Computed values

Within DFT (LDA), RhCoAl2 in P4/mmm is found to have an energy of formation of -0.89 eV/atom.
Within DFT-PBEsol, FeOsSb3As in Pm, no. 6 (-1.5% uniaxial strain along [010]) is found to have a lattice constant a of 5.767 Å, a lattice constant b of 3.072 Å, a lattice constant c of 6.436 Å, a density of 9.995 g/cm³, a mean distance to the nearest neighbour of 2.474 Å and a shortest distance from As to its first shell of neighbours of 2.377 Å.
Within HSE06@PBE, GeHf2O6 in C2, no. 5 (+3.6% biaxial strain in the (100) plane, other dimensions held) is found to have a calculated smallest direct gap of 5.977 eV.
Within DFT-PBE, cubic GeTe is found to have a calculated smallest direct gap of 0.181 eV.
TiGeO4 in Cmmm, no. 65 (+0.5% biaxial strain in the (010) plane) was studied in HSEsol, where its calculated band gap equals 2.76 eV.
Experimentally, In0.5Al0.5N (alloy, wurtzite, P63mc) has an optical gap of 2.56 eV (film, sputtered on sapphire, degenerate n-type 10^20-10^21 cm-3, Burstein-Moss shifted). ordered In0.5Al0.5N in R3m, no. 160 was studied in PBE+D3, where its calculated smallest direct gap equals 0.531 eV.
A nanosheet of MoSSe was studied in GFN1-xTB (tight binding) (remark: without LO-TO splitting), where its top optical phonon equals 374 cm-1.
ordered HgS0.8Se0.2 in Cm, no. 8 was studied in DFT (r2SCAN), where its mean distance from the Hg site to its 4 nearest neighbours equals 2.594 Å.
FeB-type TiSi in Pnma (+2.4% shear strain between [010] and [100]) was studied in DFT-PBE, where its density of states within about 0.2 eV of the Fermi level equals 0.316 states/eV per atom, its energy relative to the unstrained cell equals 3.935 meV/atom and its shear stress equals 3.510 GPa.
Pb2AsTaO6 in Amm2 (+2% uniaxial strain along [001]) was studied in HSE06@PBE, where its calculated band gap equals 1.69 eV.
SrHfC3N6 in R3 was studied in DFT-PBEsol, where its lattice constant a equals 6.474 Å, its lattice constant c equals 14.49 Å, its density equals 3.659 g/cm³, its mean distance to the nearest neighbour equals 1.436 Å, its shortest distance from N to its first shell of neighbours equals 1.226 Å and its longest distance from N to its first shell of neighbours equals 1.232 Å.
Within r²SCAN+rVV10, LaPbPI2 in P-6m2 (remark: doubtful: the gap is so narrow that the bands may be crossed or inverted) is found to have a calculated band gap of 0.14 eV.